Relaxed structures from a DFT study of Mo substituting for Ni at the (011) twin boundary in MnP-type NiSi

They can include metastable forms and reference structures, such as a clean host or a free molecule. Learned potentials proposed many of the starting structures, and made any amorphous part.

A slab (MoNi79Si80), relaxed in r2SCAN with the first 24 atoms held:
160
Lattice="5.111 6.4961 0 -5.111 6.4961 0 0 0 40.47" pbc="T T F"
Si -0.293 2.347 19.711
Si 0.298 5.595 19.711
Si -0.293 8.843 19.711
Si 0.298 12.091 19.711
Si -2.95 4.055 20.719
Si 2.161 4.055 20.719
Si -2.156 7.303 20.719
Si 2.955 7.303 20.719
Ni 1.278 2.13 21.662
Ni -1.276 2.772 21.68
Ni -1.273 5.379 21.662
Ni 3.838 5.378 21.662
Ni -3.829 6.02 21.68
Ni 1.282 6.02 21.68
Ni 1.278 8.627 21.662
Ni -1.276 9.268 21.68
Si -0.399 0.802 22.62
Si 0.404 4.05 22.62
Si -0.399 7.298 22.62
Si 0.404 10.546 22.62
Si -2.842 5.568 23.636
Si 2.269 5.568 23.636
Si -2.263 8.816 23.636
Si 2.848 8.816 23.636
Si -2.957 5.708 6.499
Si 2.155 5.708 6.499
Si -2.15 8.957 6.5
Si 2.961 8.957 6.5
Ni 1.283 3.761 7.282
Ni -1.279 7.009 7.282
Ni 3.833 7.009 7.282
Ni 1.283 10.258 7.282
Ni -1.343 4.398 7.51
Ni -3.764 7.646 7.509
Ni 1.348 7.646 7.51
Ni -1.343 10.894 7.51
Si -0.347 2.461 8.208
Si 0.351 5.709 8.208
Si -0.347 8.957 8.208
Si 0.352 12.205 8.208
Si -2.886 4.222 9.258
Si 2.225 4.223 9.258
Si -2.221 7.47 9.258
Si 2.89 7.47 9.258
Ni 1.233 2.288 10.024
Ni -1.228 5.536 10.024
Ni 3.883 5.536 10.024
Ni 1.233 8.784 10.024
Ni -1.305 2.863 10.342
Ni -3.801 6.111 10.342
Ni 1.31 6.112 10.342
Ni -1.305 9.36 10.341
Si -0.355 0.926 11.127
Si 0.36 4.175 11.127
Si -0.355 7.423 11.127
Si 0.36 10.671 11.127
Si -2.197 5.815 12.091
Si 2.914 5.815 12.091
Si -2.909 9.063 12.09
Si 2.202 9.063 12.091
Ni -1.236 3.871 12.879
Ni -3.87 7.12 12.879
Ni 1.241 7.12 12.879
Ni -1.237 10.368 12.879
Ni 1.319 4.456 13.207
Ni -1.314 7.704 13.207
Ni 3.797 7.704 13.207
Ni 1.319 10.952 13.206
Si 0.365 2.511 13.996
Si -0.36 5.759 13.996
Si 0.365 9.008 13.996
Si -0.36 12.255 13.996
Si -2.194 4.119 14.96
Si 2.917 4.119 14.96
Si -2.912 7.367 14.96
Si 2.199 7.367 14.96
Ni -1.236 2.173 15.736
Ni -3.87 5.421 15.736
Ni 1.241 5.421 15.736
Ni -1.236 8.669 15.736
Ni 1.317 2.753 16.083
Ni -1.312 6.001 16.083
Ni 3.799 6.002 16.084
Ni 1.317 9.249 16.084
Si 0.368 0.806 16.875
Si -0.364 4.054 16.875
Si 0.368 7.303 16.875
Si -0.364 10.55 16.875
Si -2.903 5.649 17.824
Si 2.207 5.649 17.824
Si -2.203 8.897 17.824
Si 2.908 8.897 17.824
Ni 1.242 3.717 18.6
Ni -1.238 6.965 18.6
Ni 3.874 6.965 18.6
Ni 1.242 10.213 18.6
Ni -1.334 4.271 18.976
Ni -3.772 7.519 18.977
Ni 1.339 7.519 18.977
Ni -1.334 10.767 18.977
Ni -1.214 4.237 24.355
Ni -3.889 7.488 24.358
Ni 1.22 7.488 24.358
Ni -1.216 10.733 24.356
Ni 1.318 3.693 24.747
Ni -1.314 6.941 24.745
Ni 3.799 6.938 24.741
Ni 1.319 10.186 24.742
Si -0.339 2.368 25.517
Si 0.341 5.621 25.516
Si -0.342 8.867 25.518
Si 0.349 12.115 25.512
Si -2.182 4.013 26.462
Si 2.927 4.01 26.467
Si -2.922 7.264 26.47
Si 2.191 7.255 26.463
Ni 1.24 2.71 27.277
Ni -1.244 5.963 27.271
Ni 3.878 5.959 27.253
Ni 1.251 9.203 27.256
Ni -1.311 2.121 27.595
Ni -3.785 5.373 27.591
Ni 1.319 5.374 27.587
Ni -1.314 8.623 27.601
Si 0.353 0.809 28.387
Si -0.37 4.079 28.368
Si 0.359 7.317 28.388
Si -0.341 10.566 28.358
Si 2.945 5.667 29.339
Si 2.216 8.924 29.337
Si -2.216 5.687 29.364
Si -2.929 8.887 29.353
Ni 1.255 4.357 30.064
Ni -1.251 7.62 30.14
Ni 3.874 7.592 30.14
Ni 1.233 10.858 30.143
Ni -1.32 3.789 30.426
Ni 1.355 7.039 30.428
Ni -1.307 10.262 30.393
Ni -3.835 7.009 30.467
Si 0.322 2.469 31.238
Si -0.332 5.721 31.177
Si 0.377 8.966 31.186
Si -0.362 12.155 31.394
Si 2.211 3.977 32.143
Si -2.877 4.005 32.284
Si -2.237 7.21 32.273
Si 3.006 7.294 32.291
Ni 1.227 5.979 32.849
Ni -1.198 9.142 32.835
Ni -1.142 2.768 33.001
Ni -3.871 5.909 33.068
Ni 1.323 2.115 33.216
Ni -1.243 5.31 33.188
Ni 1.328 8.533 33.166
Mo 3.691 5.303 33.633
Si -0.368 7.259 33.887
Si 0.529 4.109 33.982
Si 0.456 10.4 34.023
Si -0.323 0.866 34.084

A slab (MoNi79Si80), relaxed in r2SCAN with the first 24 atoms held:
160
Lattice="5.111 6.4961 0 -5.111 6.4961 0 0 0 40.47" pbc="T T F"
Si -0.293 2.347 19.711
Si 0.298 5.595 19.711
Si -0.293 8.843 19.711
Si 0.298 12.091 19.711
Si -2.95 4.055 20.719
Si 2.161 4.055 20.719
Si -2.156 7.303 20.719
Si 2.955 7.303 20.719
Ni 1.278 2.13 21.662
Ni -1.276 2.772 21.68
Ni -1.273 5.379 21.662
Ni 3.838 5.378 21.662
Ni -3.829 6.02 21.68
Ni 1.282 6.02 21.68
Ni 1.278 8.627 21.662
Ni -1.276 9.268 21.68
Si -0.399 0.802 22.62
Si 0.404 4.05 22.62
Si -0.399 7.298 22.62
Si 0.404 10.546 22.62
Si -2.842 5.568 23.636
Si 2.269 5.568 23.636
Si -2.263 8.816 23.636
Si 2.848 8.816 23.636
Si 2.918 9.007 6.335
Si -2.981 5.752 6.408
Si 2.144 5.714 6.497
Si -2.151 9.078 6.548
Ni -1.25 7.068 7.124
Ni 3.832 7.05 7.192
Ni -3.789 7.683 7.245
Ni 1.293 10.325 7.228
Ni 1.276 3.81 7.341
Ni -1.365 4.484 7.394
Ni 1.374 7.679 7.436
Ni -1.314 10.961 7.567
Si -0.453 2.532 8.017
Si -0.292 8.982 8.141
Si 0.317 5.774 8.204
Si 0.396 12.312 8.222
Si -2.872 4.215 9.223
Si -2.108 7.311 9.155
Si 2.895 7.454 9.2
Si 2.232 4.264 9.301
Mo 1.169 2.129 9.823
Ni 3.894 5.544 10.037
Ni 1.234 8.757 9.998
Ni -1.183 5.468 10.066
Ni -1.387 2.826 10.319
Ni -1.261 9.298 10.252
Ni -3.793 6.003 10.388
Ni 1.334 6.124 10.361
Si 0.385 4.115 11.111
Si -0.345 7.4 11.135
Si 0.351 10.606 11.116
Si -0.419 0.873 11.196
Si -2.878 9.082 12.039
Si -2.173 5.813 12.099
Si 2.909 5.801 12.108
Si 2.209 9.042 12.085
Ni -3.856 7.15 12.821
Ni -1.227 3.868 12.878
Ni 1.239 7.11 12.895
Ni -1.237 10.36 12.891
Ni 1.322 4.453 13.218
Ni -1.309 7.699 13.221
Ni 1.321 10.953 13.187
Ni 3.786 7.696 13.256
Si 0.369 2.51 13.995
Si -0.359 5.752 14.007
Si 0.372 9.009 13.989
Si -0.337 12.256 13.995
Si -2.918 7.366 14.937
Si -2.199 4.114 14.953
Si 2.918 4.117 14.968
Si 2.189 7.367 14.976
Ni -1.237 2.172 15.746
Ni -3.868 5.42 15.737
Ni 1.24 5.417 15.741
Ni -1.236 8.667 15.735
Ni 1.316 2.75 16.084
Ni -1.318 6 16.086
Ni 3.804 6.003 16.084
Ni 1.317 9.249 16.088
Si 0.376 0.804 16.874
Si -0.367 4.052 16.873
Si 0.363 7.301 16.877
Si -0.363 10.549 16.875
Si -2.905 5.648 17.826
Si 2.209 5.649 17.824
Si -2.202 8.897 17.822
Si 2.907 8.898 17.828
Ni 1.243 3.717 18.598
Ni -1.239 6.965 18.602
Ni 3.875 6.967 18.599
Ni 1.242 10.212 18.604
Ni -1.334 4.272 18.977
Ni -3.772 7.519 18.978
Ni 1.338 7.518 18.976
Ni -1.334 10.767 18.977
Ni -1.215 4.238 24.356
Ni -3.89 7.486 24.356
Ni 1.221 7.486 24.357
Ni -1.215 10.734 24.355
Ni 1.318 3.692 24.744
Ni -1.312 6.94 24.744
Ni 3.799 6.94 24.744
Ni 1.318 10.188 24.744
Si -0.339 2.37 25.516
Si 0.346 5.619 25.516
Si -0.339 8.867 25.516
Si 0.345 12.115 25.516
Si -2.185 4.017 26.465
Si 2.925 4.018 26.465
Si -2.919 7.265 26.465
Si 2.192 7.265 26.465
Ni 1.244 2.714 27.268
Ni -1.238 5.962 27.268
Ni 3.873 5.962 27.269
Ni 1.244 9.211 27.268
Ni -1.315 2.132 27.597
Ni -3.79 5.38 27.596
Ni 1.321 5.38 27.597
Ni -1.315 8.628 27.596
Si 0.357 0.826 28.377
Si -0.351 4.074 28.377
Si 0.357 7.322 28.377
Si -0.351 10.57 28.377
Si -2.192 5.675 29.346
Si 2.919 5.675 29.346
Si -2.913 8.923 29.346
Si 2.198 8.923 29.346
Ni 1.252 4.365 30.132
Ni -1.246 7.613 30.132
Ni 3.865 7.613 30.132
Ni 1.252 10.862 30.132
Ni -1.32 3.785 30.44
Ni -3.785 7.033 30.44
Ni 1.326 7.033 30.44
Ni -1.32 10.281 30.441
Si 0.34 2.473 31.211
Si -0.333 5.721 31.211
Si 0.34 8.969 31.212
Si -0.333 12.217 31.211
Si -2.898 3.955 32.263
Si 2.212 3.955 32.263
Si -2.207 7.203 32.263
Si 2.904 7.203 32.263
Ni -1.206 2.643 32.954
Ni -3.899 5.891 32.955
Ni 1.212 5.891 32.955
Ni -1.206 9.139 32.955
Ni 1.279 2.008 33.191
Ni -1.272 5.256 33.191
Ni 3.839 5.256 33.19
Ni 1.279 8.505 33.191
Si -0.4 0.706 33.966
Si 0.406 3.954 33.967
Si -0.4 7.203 33.966
Si 0.406 10.451 33.966

A slab (MoNi79Si80), relaxed in r2SCAN with the first 24 atoms held:
160
Lattice="5.111 6.4961 0 -5.111 6.4961 0 0 0 40.47" pbc="T T F"
Si -0.293 2.347 19.711
Si 0.298 5.595 19.711
Si -0.293 8.843 19.711
Si 0.298 12.091 19.711
Si -2.95 4.055 20.719
Si 2.161 4.055 20.719
Si -2.156 7.303 20.719
Si 2.955 7.303 20.719
Ni 1.278 2.13 21.662
Ni -1.276 2.772 21.68
Ni -1.273 5.379 21.662
Ni 3.838 5.378 21.662
Ni -3.829 6.02 21.68
Ni 1.282 6.02 21.68
Ni 1.278 8.627 21.662
Ni -1.276 9.268 21.68
Si -0.399 0.802 22.62
Si 0.404 4.05 22.62
Si -0.399 7.298 22.62
Si 0.404 10.546 22.62
Si -2.842 5.568 23.636
Si 2.269 5.568 23.636
Si -2.263 8.816 23.636
Si 2.848 8.816 23.636
Si -2.956 5.707 6.5
Si 2.155 5.707 6.5
Si -2.151 8.956 6.501
Si 2.961 8.956 6.501
Ni 1.283 3.761 7.283
Ni -1.279 7.009 7.283
Ni 3.833 7.009 7.283
Ni 1.283 10.257 7.283
Ni -1.343 4.397 7.511
Ni -3.764 7.645 7.511
Ni 1.347 7.645 7.511
Ni -1.343 10.894 7.511
Si -0.347 2.46 8.209
Si 0.351 5.708 8.209
Si -0.347 8.956 8.209
Si 0.352 12.204 8.209
Si -2.885 4.222 9.259
Si 2.225 4.222 9.259
Si -2.221 7.47 9.258
Si 2.89 7.47 9.259
Ni 1.233 2.288 10.025
Ni -1.228 5.536 10.025
Ni 3.883 5.536 10.025
Ni 1.233 8.784 10.025
Ni -1.305 2.863 10.342
Ni -3.801 6.111 10.343
Ni 1.31 6.111 10.343
Ni -1.305 9.359 10.342
Si -0.355 0.926 11.128
Si 0.36 4.174 11.127
Si -0.355 7.422 11.128
Si 0.36 10.671 11.127
Si -2.197 5.815 12.091
Si 2.914 5.815 12.091
Si -2.909 9.063 12.091
Si 2.202 9.063 12.091
Ni -1.237 3.872 12.88
Ni -3.87 7.12 12.88
Ni 1.241 7.12 12.88
Ni -1.236 10.368 12.88
Ni 1.319 4.456 13.207
Ni -1.314 7.704 13.207
Ni 3.797 7.704 13.207
Ni 1.319 10.952 13.207
Si 0.365 2.512 13.997
Si -0.36 5.759 13.997
Si 0.365 9.008 13.997
Si -0.36 12.256 13.997
Si -2.194 4.119 14.961
Si 2.917 4.119 14.961
Si -2.912 7.367 14.961
Si 2.199 7.367 14.961
Ni -1.236 2.173 15.737
Ni -3.87 5.422 15.737
Ni 1.241 5.422 15.736
Ni -1.236 8.67 15.737
Ni 1.317 2.753 16.084
Ni -1.312 6.002 16.085
Ni 3.799 6.002 16.084
Ni 1.317 9.25 16.084
Si 0.368 0.807 16.876
Si -0.363 4.054 16.875
Si 0.369 7.303 16.876
Si -0.363 10.551 16.876
Si -2.904 5.649 17.825
Si 2.207 5.649 17.824
Si -2.203 8.897 17.824
Si 2.909 8.897 17.824
Ni 1.242 3.717 18.601
Ni -1.238 6.965 18.601
Ni 3.874 6.965 18.601
Ni 1.242 10.213 18.601
Ni -1.334 4.271 18.976
Ni -3.772 7.519 18.978
Ni 1.339 7.519 18.978
Ni -1.334 10.767 18.977
Ni -1.216 4.236 24.351
Ni -3.889 7.486 24.358
Ni 1.221 7.486 24.356
Ni -1.213 10.733 24.356
Ni 1.321 3.692 24.744
Ni -1.313 6.94 24.738
Ni 3.798 6.941 24.749
Ni 1.318 10.19 24.748
Si -0.336 2.372 25.511
Si 0.344 5.617 25.505
Si -0.335 8.862 25.516
Si 0.342 12.116 25.52
Si -2.19 4.003 26.464
Si 2.937 4.011 26.463
Si -2.913 7.257 26.464
Si 2.175 7.252 26.469
Ni 1.254 2.715 27.265
Ni -1.232 5.954 27.252
Ni 3.865 5.958 27.275
Ni 1.236 9.196 27.282
Ni -1.32 2.113 27.576
Ni -3.785 5.37 27.59
Ni 1.313 5.361 27.581
Ni -1.303 8.614 27.598
Si 0.373 0.822 28.346
Si -0.374 4.062 28.352
Si 0.344 7.295 28.408
Si -0.363 10.568 28.393
Si 2.884 5.659 29.343
Si -2.88 8.905 29.34
Si 2.205 8.919 29.342
Si -2.139 5.68 29.354
Ni 1.222 4.325 30.075
Ni 3.868 7.601 30.061
Ni 1.275 10.872 30.075
Ni -1.232 7.6 30.196
Ni -1.304 3.797 30.434
Ni -3.762 7.026 30.394
Ni 1.308 7.021 30.476
Ni -1.348 10.3 30.469
Si 0.315 2.442 31.189
Si 0.351 9.005 31.186
Si -0.298 12.226 31.155
Si -0.213 5.658 31.42
Si -2.886 4.024 32.226
Si 2.906 7.265 32.179
Si 2.091 3.96 32.274
Si -2.246 7.225 32.268
Ni -3.924 5.921 32.943
Ni -1.252 9.188 32.883
Ni -1.258 2.65 32.965
Ni 3.827 5.251 33.072
Ni 1.189 1.973 33.172
Ni 1.288 8.635 33.153
Ni -1.363 5.334 33.304
Mo 1.315 5.956 33.522
Si 0.37 10.509 33.909
Si -0.512 0.664 33.958
Si 0.281 3.88 34.032
Si -0.501 7.413 34.005
